Computed values

When B on Ga's site next to Mg on Ga's site in wurtzite GaN in P63mc (charge 0, spin 1/2, about C1 symmetry, nucleus: Ga with 4 N at 1.88 to 1.95 Å, 1.94 Å from the atom with the most spin) is calculated with HSE (remark: the isotropic part lacks core polarization), the isotropic hf interaction constant a of ⁶⁹Ga is -94.1 MHz and the dipolar hyperfine coupling T(⁶⁹Ga) (A∥ = A_iso + 2T) is 0.73 MHz.
We ran DD-PBE0 on HSE06 geometries on Be on Ga's site next to interstitial H in β-Ga2O3 in C2/m (charge +1, spin 1/2, on the Ga site with 4 O at a mean 1.84 Å, about C1 symmetry, nucleus: Ga with 4 O at 1.82 to 1.87 Å, 3.36 Å from the atom with the most spin) (remark: the isotropic part lacks core polarization) and found that its isotropic hf interaction constant a of ⁶⁹Ga is -25.3 MHz and its dipolar hyperfine coupling T(⁶⁹Ga) (A∥ = A_iso + 2T) is 0.44 MHz.